DFT results

r2SCAN+rVV10//rev-vdW-DF2 run on reaction Al(CH3CH(CH2)CH3)(N(CH3)2)* → Al(N(CH3)2)* + CH3CH(CH2)CH3* on Al-terminated Al3Ti(110) (remark: this method puts whole depositions too far uphill) finished: reaction energy (each species adsorbed separately) = 1.06 eV
r2SCAN+rVV10//rev-vdW-DF2 run on SiN(C(CH3)(NCH3))(CH3)* → Me-amd* + Si* on Ru(10-15), Me-amd: N,N'-dimethylacetamidinate (remark: not checked against measurements) finished: reaction energy (each species adsorbed separately) = -0.53 eV
optB88-vdW//rev-vdW-DF2 run on the reaction Pt(MeCp)(CH3)2* → Pt(CH3)2* + (MeCp)* on Pt(111) (remark: this method puts whole depositions too far uphill) finished: reaction energy (each species adsorbed separately) = -0.31 eV
rev-vdW-DF2 run on Al(CH3CH(CH2)CH3)2* + IrCl(CO)3* → Al(CH3CH(CH2)CH3)2Cl* + Ir(CO)3* on the Al/Ir-terminated IrAl(110) surface (remark: this method puts whole depositions too far uphill; an adsorbate has partly split) finished: reaction energy (each species adsorbed separately) = -0.69 eV
PBE0-D3(BJ) on r2SCAN+rVV10 geometries run on a-Si3N4, reaction Si-N + NH3 → Si-NH2 + H-N of one molecule with one Si-N bond, avg. over 3 typical bond sites (remark: the same calculation in r2SCAN+rVV10 missed its lab check on reaction energies; a learned potential made the glass; many such bonds gave no path; at some sites the attacked bond doesn't fully break) finished: reaction energy (from the free gas and the empty glass, negative if favourable) = 1.51 eV
r2SCAN+rVV10//rev-vdW-DF2 run on SiI* → I* + Si* on Si-terminated tetragonal MoSi2(112) (remark: not checked against measurements; the surface itself rearranges) finished: reaction energy (each species adsorbed separately) = -0.53 eV
optB88-vdW//r2SCAN+rVV10 run on clean Mo(110) surface, reaction MoO2Cl2 → MoO2Cl* + Cl* at a full inhibitor layer of methanethiol (bound by MeSH → CH3S* + ½ H2; 7.8 per nm²), less one molecule per cell,, cell footprint 1.54 nm² (remark: not checked against measurements; a product has no bond to the surface, and might desorb; its electronic state is in doubt) finished: reaction energy (from the separated reactants to the adsorbed products) = -0.55 eV
r2SCAN+rVV10//rev-vdW-DF2 run on Al(CH3)2* dissociation into Al(CH3)* and CH3* on Ni(111) (remark: this method puts whole depositions too far uphill) finished: reaction energy (each species adsorbed separately) = -0.50 eV
optB88-vdW//rev-vdW-DF2 run on CHNH2* → CHNH* + H* on the Si-terminated NbSi2(10-12) surface (remark: not checked against measurements; the surface itself rearranges) finished: reaction energy (each species adsorbed separately) = -0.33 eV
optB88-vdW//rev-vdW-DF2 run on the reaction AlH2(EtCp)* → AlH(EtCp)* + H* on Al-terminated RuAl(100) (remark: this method puts whole depositions too far uphill) finished: reaction energy (each species adsorbed separately) = 0.74 eV
r2SCAN+rVV10 run on clean Co(0001) surface, reaction Hf(NO3)4 → HfN4O12* (with its ring open), cell footprint 0.84 nm² (remark: not checked against measurements) finished: reaction energy (from the separated reactants to the adsorbed products, with the surface annealed) = -4.79 eV
RPBE//rev-vdW-DF2 run on HfCl4* → HfCl3* + Cl* on Si-terminated HfSi(210) (b < c < a) (remark: this method puts whole depositions too far uphill) finished: reaction energy (each species adsorbed separately) = -0.21 eV
rev-vdW-DF2//r2SCAN+rVV10 run on amorphous Al2O3 with 7.2 OH/nm², reaction Si(nBu)(OH)3 → C4H11O3Si* + H* (by O-H scission; Si(nBu)(OH)3 = butyltrihydroxysilane), cell footprint 1.11 nm² (remark: not checked against measurements; one patch of a glass that a learned potential made; the slab has a lower form) finished: reaction energy (from the separated reactants to the adsorbed products) = -1.39 eV
r2SCAN+rVV10//rev-vdW-DF2 run on the reaction CHNH* → CH* + NH* on Co/Si-terminated CoSi2(110) (remark: not checked against measurements) finished: reaction energy (each species adsorbed separately) = -0.83 eV
r2SCAN+rVV10 run on otherwise clean Si(001)-2×1 with in-plane strain ε∥ = +1.5%, reaction GeH3* → GeH2* + H* (decomposition of an adsorbed fragment; the group's H moves to a surface Si atom that is three or more bonds from its site, and its Ge atom bonds to a surface Si atom that is two bonds from its site) at the two atoms of one dimer (Si-GeH3 and Si-H), cell cross-section 2.44 nm² parallel to the surface (remark: not checked against measurements) finished: reaction energy = -1.01 eV
RPBE//rev-vdW-DF2 run on HCHO(ads) → CH2(ads) + O(ads) on Si-terminated PtSi(011) (axes b < a < c) (remark: not checked against measurements; the surface itself rearranges) finished: reaction energy (each species adsorbed separately) = 0.31 eV